Simulation summary

PBE+D3(BJ) gives a sheet of 4H-CdI2 (P63mc) (1 layer) a cleavage energy of 0.22 J m-2. r2SCAN+D3(BJ) predicts that a sheet of HfSnS2Se2 (P2/m) (2 layers) has a cleavage energy of 0.31 J m-2. rVV10 gives a sheet of SnBiSbS4 (R3m) (1 layer) a cleavage energy of 0.37 J m-2. PBE+D3(BJ) gives a sheet of ordered NiS0.5Te0.5 (R3m) (4 layers) a cleavage energy of 0.85 J m-2. PBE+D3(BJ) predicts that a sheet of WSSe (R3m) (2 layers) has a cleavage energy of 0.63 J m-2. PET-OMat-S+D3(BJ) (machine-learned potential) gives a sheet of ordered As2S1.5Se1.5 (Cm) (1 layer) a cleavage energy of 0.46 J m-2. LDA (VWN) predicts that a sheet of 2H-SnS2 (P-3m1) (1 layer) (remark: doubtful: it includes the strain energy of another functional's geometry) has a cleavage energy of 0.18 J m-2. PBE+D3(BJ) gives a sheet of YCl (R-3m) (2 layers) a cleavage energy of 0.24 J m-2. rVV10 predicts that a sheet of α-SnS (2 layers) has a cleavage energy of 0.55 J m-2. PBE+D3(BJ) predicts that a sheet of SbGaSe2Te (R3m) (1 layer) has a cleavage energy of 0.48 J m-2. PBE+D3(BJ) predicts that a sheet of MoReSe4 (Cm) (2 layers) has a cleavage energy of 0.61 J m-2. PBE+D3(BJ) predicts that a sheet of ZrSn3Se8 (P-3m1) (1 layer) has a cleavage energy of 0.38 J m-2. PET-OMAD-S+D3(BJ) (machine-learned potential) gives a sheet of ordered SnS1.5Se0.5 (Cm) (3 layers) a cleavage energy of 0.54 J m-2. MACE-MPA-0+D3(BJ) (machine-learned potential) predicts that a sheet of BiSbSTe2 (R3m) (3 layers) has a cleavage energy of 0.48 J m-2. rev-vdW-DF2 predicts that a sheet of r-BN (3 layers) has a cleavage energy of 0.39 J m-2. PBE+D3(BJ) gives a sheet of CuSnO2 (P4mm) (3 layers) (remark: doubtful) a cleavage energy of 0.40 J m-2.